Calculated properties

DFT (r2SCAN) run on a-InGaZnO₄ cooled at a rate of 270 × 10¹² K/s, O atom (bonded to 2 In, 1 Ga and 1 Zn; to 1 In, 1 Ga and 1 Zn without the defect; 3.87 Å from the defect) at an O vacancy (charge +2; the missing O was bonded to 1 In, 1 Ga and 2 Zn; nearest metals Ga at 2.2 Å, In at 2.4 Å, Zn at 2.7 Å, Zn at 2.9 Å and Ga at 3.3 Å) (remark: not checked against measurements; a learned potential made the glass; without the cell's charged background, about 0.2 eV higher per unit of positive charge; with the core hole its sign may differ) finished: initial-state ΔBE(O 1s) vs. the O mean in the defect-free film = 0.54 eV, defect-induced initial-state shift in the O 1s binding energy of the same atom = 0.56 eV